First-principles data

r2SCAN+rVV10 gives Rb2MoI4Br2 [I4/mmm] a net spin moment of 0.2 μB/atom. HSE06+SOC predicts that RbOsF6 (rubidium osmium fluoride) [R-3m, rhombohedral] has a net spin moment of 0.4 μB/atom. GGA-PBEsol predicts that HfV3O8 (hafnium vanadium oxide) [Immm, orthorhombic] has a net spin moment of 0.2 μB/atom. r2SCAN meta-GGA predicts that CoTe (cobalt telluride) [P6_3/mmc, hexagonal] (using the CrTe cell parameters) has a net spin moment of 1.0 μB/atom.